Calculated properties

Within LDA, Ru2CoNiAl4 (P4/mmm) is found to have a N(E) within ~0.2 eV of EF of 0.503 states/eV per atom.

Within r2SCAN, Nb7Ge (I4/mmm) is found to have a volume of 17.7 Å^3/atom.

Within HSE06, NiAuAgIn2 (P3m1) (remark: doubtful: it includes the strain energy of another functional's geometry) is found to have a ΔEf of -0.08 eV per atom.

In3ScO6 (#148) was studied in MACE-MPA-0 (machine-learned potential), where its volume equals 13.3 Å^3/atom.